Calculated properties

With DFT (r2SCAN), we obtain for Cl substituting for Ni at the coincidence interface of Si-terminated NiSi2(111) with Ti-terminated TiN(111) (one solute atom per 0.88 nm², matched at 7:12 surface cells, rotated by 10.9°, TiN strained by -2.8% and -2.8%) (remark: not checked against measurements; an idealized interface, with no sites tried inside the TiN; the conductor would break within itself first) a substitutional-solute segregation energy to the NiSi2 fracture surface from bulk NiSi2 (negative for favorable segregation) of -5.55 eV.